With ωB97X-D3(BJ), we obtain for an intermediate of the gas-phase protolysis Ti(N(CH3)2)3Cp + HI → Ti(N(CH3)2)2CpI + HN(CH3)2 (singlet, whose only reacting bonds are the old Ti-N and the new H-N) a H–N distance (bond formed in the reaction) of 1.05 angstrom and a Mayer bond order of the new H–N bond made by the reaction of 0.79. With ωB97X-D3(BJ), we obtain for the gas-phase reaction MoCp2 + Si(NH2)(OSiH3)3 → MoH(NHSi(OSiH3)3)Cp2 (second reactant: a molecular model of an amino group on oxide; surface modeled: silicon oxynitride) a r_H–N (broken bond, product geometry) of 2.41 angstrom, a H–N Mayer bond order in the product (broken bond) of 0.00, a Mo-H distance in the product (new bond) of 1.66 angstrom, a Mayer bond order of the product's new molybdenum–hydrogen bond of 0.81, a Mo-N distance in the product (new bond) of 2.10 angstrom and a Mayer bond order of the product's new molybdenum–nitrogen bond of 0.75.